cleavage of the N,N'-dimethylacetamidinate ligand from adsorbed AlH(Me-amd) on Al/Co-terminated CoAl(110) (both fragments remaining adsorbed), Me-amd: N,N'-dimethylacetamidinate
functional: rev-vdW-DF2
Al-N distance in the transition state (breaking bond): 2.47 Å
magnitude of the transition state's imaginary frequency (rigid slab): 136 cm-1
net Bader charge on the adsorbate in the transition state: 0.12 e
zero-point correction to the forward barrier: 0.00 eV

the reaction Al(Me-amd)I2* → AlI2* + Me-amd* on Al/Sc-terminated Al3Sc(111), Me-amd: N,N'-dimethylacetamidinate
functional: rev-vdW-DF2
remark: DFT didn't follow the whole path
Al-N distance in the transition state (breaking bond): 2.47 Å
magnitude of the transition state's imaginary frequency (rigid slab): 147 cm-1
net Bader charge on the adsorbate in the transition state: -1.65 e
zero-point correction to the forward barrier: -0.01 eV